DFT-r2SCAN gives Cd5PbS4Se2 (No. 156) an electron effective mass of 0.26 electron masses.
DFT-PBEsol gives ordered Hf0.5Zr0.5RhAs (No. 160) (remark: doubtful: two programs disagree under PBEsol) an electron effective mass of 0.44 electron masses.
DFT-PBEsol gives Fr3At2IBr3Cl3 (No. 8) an electron effective mass of 0.62 electron masses.
DFT-PBEsol gives CsKPtH2 (No. 160) an electron effective mass of 0.70 electron masses.